DFT results

monoclinic YBiTe₃ in P2₁/m by r2SCAN+rVV10 -> calculated SOC-corrected minimum direct gap 0.64 eV
triclinic C₂₂H₂₂N₄ in P-1 by r2SCAN+rVV10 -> average net Bader charge per C atom 0.17 e, average net Bader charge per H atom 0.06 e, average net Bader charge per N atom -1.25 e
KCdBr2F in P21/m by r2SCAN+rVV10 -> shortest Cd–F bond length 2.15 Å, shortest K–F bond length 2.52 Å, shortest Cd–Br bond length 2.76 Å
triclinic LaCuPuS₄ in P-1 by DFT (r2SCAN) -> shortest Cu–S bond length 2.22 Å, shortest S–S bond length 2.27 Å, shortest Pu–S bond length 2.77 Å, shortest La–S bond length 2.83 Å
tetragonal CoPt₈ in I4/mmm by DFT (r2SCAN) -> G-modulus 86.7 GPa, elastic modulus 234 GPa, Poisson's coefficient ν 0.35, density 20 g/cc, K 260 GPa, universal anisotropy index A^U 0.36
trigonal K₂S₂O₆ (potassium dithionate) in P321 by r2SCAN+SOC -> spin-splitting energy ΔE (VB) 0.00 meV, magnitude of the conduction-band spin splitting 0.00 meV
trigonal RbTlPbBr₆ in P312 by r2SCAN+rVV10 -> atomic volume 38.4 Å³ per atom
orthorhombic YNiGaGe₂ in Cmmm by DFT (r2SCAN) -> interband part of Im ε(ω) at a photon energy of 3 eV 15, interband part of Im ε(ω) at a photon energy of 5 eV 12
CeCrN2H in P4/mmm by DFT (r2SCAN) -> total magnetic moment per atom 0.00 μB/atom
LaSc in Cmcm by DFT (r2SCAN) -> shortest Sc–Sc bond length 3.19 Å, shortest La–La bond length 3.48 Å
cubic Sc₁₂Pd₆Bi in Im-3 by DFT (r2SCAN) -> density of states at the Fermi level with spin-orbit coupling 0.51 per eV per atom
monoclinic Zr₃In₇ in C2/m by DFT (r2SCAN) -> real part of the dielectric constant at a wavelength of 633 nm 1.9, ε2 at 633 nm 26